Computed values

RPBE//rev-vdW-DF2 predicts that Ta(CH3)3Cl2 adsorbed on Si-terminated TaSi2(10-12) precovered with 6.5 I per nm² (1.53 nm² cell) (remark: the same calculation in rev-vdW-DF2 missed its lab check on clean surfaces; the surface itself rearranges; an adsorbed state may be short-lived; the search may have missed a lower arrangement of the layer; it binds differently on the clean surface) has a shift in adsorption energy vs. the clean surface (positive if weaker) of -0.59 eV.
r²SCAN+rVV10//rev-vdW-DF2 gives MoBr$_{4}$(ads) on Si-terminated t-MoSi$_{2}$(112) (Br precoverage = 6.5 nm⁻²) (1.24 nm² surface supercell) (remark: the same calculation in rev-vdW-DF2 missed its lab check on clean surfaces; the surface itself rearranges; it may split as it lands; the layer has a lower arrangement that the search missed; it binds differently on the clean surface) a shift in adsorption energy vs. the clean surface (positive if weaker) of 2.48 eV.
optB88-vdW//rev-vdW-DF2 predicts that COOH on the Ir(211) surface at a hexafluoroacetylacetonate precoverage of 1.6 nm⁻² (1.82 nm² cell, hfac: hexafluoroacetylacetonate) (remark: the same calculation in rev-vdW-DF2 missed its lab check on clean surfaces; the clean surface's cell may differ in width) has a shift in adsorption energy vs. the clean surface (positive if weaker) of -0.17 eV.
r²SCAN+rVV10//rev-vdW-DF2 predicts that MoO$_{2}$Cl$_{2}$ adsorbed on Mo(321) already carrying 12.6 NH adsorbates per square nanometre (1.11 nm² surface supercell) (remark: the same calculation in rev-vdW-DF2 missed its lab check on clean surfaces; a bond is so stretched that an adsorbate may be little more than its pieces; it may split as it lands; an adsorbed state may be short-lived) has a shift in adsorption energy vs. the clean surface (positive if weaker) of 2.87 eV.
RPBE//rev-vdW-DF2 gives (CH$_{3}$)$_{3}$CNH$_{2}$ adsorbed on a (111) rhodium surface already carrying 1.9 acetylacetonate groups per square nanometer (1.57 nm² cell, acac: acetylacetonate) (remark: the same calculation in rev-vdW-DF2 missed its lab check on clean surfaces; the clean surface's cell may differ in width) a shift in adsorption energy vs. the clean surface (positive if weaker) of 0.46 eV.
r²SCAN+rVV10//rev-vdW-DF2 predicts that SiH$_{3}$N(CH$_{3}$)$_{2}$ on nickel-terminated δ-Ni$_{2}$Si(100) (axes b < a < c) with a pre-existing N(CH$_{3}$)$_{2}$ coverage of 3.8 per nm² (1.05 nm² surface supercell) (remark: the same calculation in rev-vdW-DF2 missed its lab check on clean surfaces; the surface itself rearranges; the layer rearranges into a higher form than its reference, and a lower one may exist; an adsorbed state may be short-lived; it may split as it lands) has a shift in adsorption energy vs. the clean surface (positive if weaker) of 0.79 eV.
r²SCAN+rVV10//rev-vdW-DF2 predicts that AlH(CH3) adsorbed on Al/Ni-terminated NiAl(110) precovered with 2.4 (Cp) per nm² (1.64 nm² cell) (remark: the same calculation in rev-vdW-DF2 missed its lab check on clean surfaces; the search may have missed a lower arrangement of the layer; the clean surface's cell may differ in width) has a shift in adsorption energy vs. the clean surface (positive if weaker) of 0.01 eV.
r²SCAN+rVV10//rev-vdW-DF2 predicts that CH$_{3}$CH$_{2}$I on the cymene-covered Ru(0001) surface (0.6 cymene nm⁻²) (1.59 nm² cell, cymene: p-cymene) (remark: the same calculation in rev-vdW-DF2 missed its lab check on clean surfaces; the clean surface's cell may differ in width) has a shift in adsorption energy vs. the clean surface (positive if weaker) of 0.12 eV.
rev-vdW-DF2 gives SiH2I2 adsorbed on Ni/Si-terminated NiSi(111) precovered with 8.6 CO per nm² (1.16 nm² cell) (remark: this method missed its lab check on clean surfaces; the surface itself rearranges; it may split as it lands; an adsorbed state may be short-lived; the clean surface was searched harder than the layer; it binds differently on the clean surface) a shift in adsorption energy vs. the clean surface (positive if weaker) of 0.24 eV.
r²SCAN+rVV10//rev-vdW-DF2 predicts that SiH$_{3}$N(CH$_{3}$)$_{2}$ adsorbed on Si-terminated NbSi$_{2}$(10$\bar{1}$2) with 13.7 × 10¹⁴ atoms/cm² of predeposited Si (1.53 nm² surface supercell) (remark: the same calculation in rev-vdW-DF2 missed its lab check on clean surfaces; the surface itself rearranges; an adsorbed state may be short-lived; it may split as it lands; the layer has a lower arrangement that the search missed; it binds differently on the clean surface) has a shift in adsorption energy vs. the clean surface (positive if weaker) of 0.72 eV.
optB88-vdW//rev-vdW-DF2 gives a SiH$_{3}$Cl adsorbate on Si-terminated Mo$_{3}$Si(110) bearing 17.0 O atoms nm⁻² (1.35 nm² surface supercell) (remark: the same calculation in rev-vdW-DF2 missed its lab check on clean surfaces; the surface itself rearranges; the layer rearranges into a lower form than its reference; it may split as it lands; the search may have missed a lower arrangement of the layer; may include a further rebuilding of the surface; it binds differently on the clean surface) a shift in adsorption energy vs. the clean surface (positive if weaker) of 0.99 eV.
rev-vdW-DF2 predicts that Al(C2H5)3 adsorbed on Al-terminated Al3Ta(110) precovered with 5.7 Br per nm² (1.4 nm² cell) (remark: this method missed its lab check on clean surfaces; an adsorbed state may be short-lived; it may split as it lands; it binds differently on the clean surface) has a shift in adsorption energy vs. the clean surface (positive if weaker) of 0.19 eV.
r²SCAN+rVV10//rev-vdW-DF2 predicts that SiH$_{3}$ adsorbed on silicon-terminated CoSi$_{2}$(111) with a precoverage of 2.7 cyclopentadienyl per nm² (1.49 nm² surface supercell) (remark: the same calculation in rev-vdW-DF2 missed its lab check on clean surfaces; the search may have missed a lower arrangement of the layer; the clean surface's cell may differ in width) has a shift in adsorption energy vs. the clean surface (positive if weaker) of 0.51 eV.
rev-vdW-DF2 gives SiH3SiHSiH3 adsorbed on Si-terminated IrSi(011) (axes b < a < c) precovered with 4.4 PF3 per nm² (1.57 nm² surface supercell) (remark: this method missed its lab check on clean surfaces; an adsorbate has partly split; an adsorbed state may be short-lived) a shift in adsorption energy vs. the clean surface (positive if weaker) of 1.40 eV.
optB88-vdW//rev-vdW-DF2 predicts that CO adsorbed on Si-terminated NiSi$_{2}$(111) with 15.6 × 10¹⁴ atoms/cm² of predeposited Si (1.15 nm² surface supercell) (remark: the same calculation in rev-vdW-DF2 missed its lab check on clean surfaces; it binds differently on the clean surface) has a shift in adsorption energy vs. the clean surface (positive if weaker) of 0.13 eV.
r²SCAN+rVV10//rev-vdW-DF2 predicts that AlCl3 on Al-terminated theta-phase CuAl2(001) with a preadsorbed iodine density of 6.8 × 10¹⁴ atoms/cm² (surface cell area 1.46 nm²) (remark: the same calculation in rev-vdW-DF2 missed its lab check on clean surfaces; the surface itself rearranges; it binds differently on the clean surface) has a shift in adsorption energy vs. the clean surface (positive if weaker) of 0.97 eV.